{"compound": "bare NiO(100)", "system": "reaction NiCl2(py)2* + 2 H* (on O) → Ni vacancy holding 2 H + NiCl2(py)2(g) (py = pyridine) at a top Ni atom (originally bonded to 5 O), 1.38 nm² cell", "method": "HSE06-D3(BJ)//r2SCAN+rVV10", "remark": "not checked against measurements; a structure isn't fully relaxed; another spin state is close in energy", "etch product desorption energy [eV]": 2.55}
{"compound": "unpassivated MgO(100) surface", "system": "reaction MgCl2(THF)* + 2 H* (on O) → Mg vacancy holding 2 H + MgCl2(THF)(g) at a top Mg atom (originally bonded to 5 O), 1.41 nm^2 surface supercell", "method": "r2SCAN+rVV10", "remark": "not checked against measurements; a state may be metastable", "etch product desorption energy [eV]": 3.27}
{"compound": "Y2O3(111) (bixbyite, Ia-3, fluorinated surface, 3.1 F/nm²)", "system": "reaction Y(NMe2)* + 2 F* → Y vacancy + YF2(NMe2)(g) at a top Y atom (originally bonded to 3 O and 3 F), 1.94 nm^2 surface supercell", "method": "r2SCAN+rVV10", "remark": "not checked against measurements", "etch product desorption energy [eV]": 8.10}
{"compound": "sixfold-coordinated site on GaF3(01-12)", "system": "reaction Ga(NMe2)3* → Ga vacancy + Ga(NMe2)3(g) at a top Ga atom (originally bonded to 6 F), 2.01 nm^2 surface supercell", "method": "r2SCAN+rVV10", "remark": "not checked against measurements; a state may be metastable", "etch product desorption energy [eV]": 5.35}
{"compound": "ZrF4 (amorphous)", "system": "reaction ZrBr2* + 2 F* → Zr vacancy + ZrF2Br2(g) at a top Zr atom (originally bonded to 6 F), 1.39 nm^2 surface supercell", "method": "r2SCAN+rVV10", "remark": "not checked against measurements; one site of one small amorphous model", "etch product desorption energy [eV]": 2.42}
{"compound": "CoCl2(10-14) with an extra CoCl2 formula unit", "system": "reaction Co(HCOO)2* → Co(HCOO)2(g) at the added Co atom (originally bonded to 4 Cl), 1.49 nm^2 surface supercell", "method": "RPBE//r2SCAN+rVV10", "remark": "not checked against measurements; its electronic state is in doubt", "etch product desorption energy [eV]": 0.60}
{"compound": "CuBr(110)", "system": "reaction Cu(acac)* → Cu vacancy + Cu(acac)(g) at a top Cu atom (originally bonded to 3 Br), 1.78 nm² cell", "method": "HSE06-D3(BJ)//r2SCAN+rVV10", "remark": "not checked against measurements; the whole slab distorted, so it may not be the real surface", "etch product desorption energy [eV]": 2.40}
{"compound": "fluorinated α-Al2O3(0001), with 10.2 F per nm²", "system": "reaction Al(CF3COO)3* → Al vacancy + Al(CF3COO)3(g) at a top Al atom (originally bonded to 3 F and 3 O), in a rebuilt form of the surface, 1.37 nm² cell", "method": "rev-vdW-DF2//r2SCAN+rVV10", "remark": "not checked against measurements; a state may be metastable; the surface has many rebuilt forms, and lower ones may exist", "etch product desorption energy [eV]": 4.99}